Simulation summary

PtGe2(010) on a MgO(100) substrate was studied in r2SCAN+rVV10, where its d_min (film–substrate) equals 2.20 Å and its interfacial dipole equals 2.44 eV.

I4/mmm ZrAl3(001) on P-6m2 WC(10-10) was studied in r2SCAN+rVV10, where its work of separation per unit area equals 4.58 J/m², its d_min (film–substrate) equals 2.15 Å and its Φ(ZrAl3) − Φ(WC) equals -1.28 eV.

Pnma Ir2Si(100) on Amm2 BaTiO3(100) was studied in r2SCAN+rVV10 with HSE06 band edges (remark: this method failed a lab check: a barrier's change between two metals on one substrate), where its barrier height Φ_Bn equals 0.574 eV and its barrier height Φ_Bp equals 2.94 eV.

SrPd2(111) on a Rb2Se(111) substrate was studied in r2SCAN+rVV10, where its d_min (film–substrate) equals 2.50 Å and its interfacial dipole equals 2.04 eV.